SCAN run on K2MgZrSe2S2 [P2/m] (remark: doubtful: it includes the strain energy of another functional's geometry) finished: energy of mixing from K2MgZrS4 and K2MgZrSe4 in the P2/m structure = 4.676 meV/atom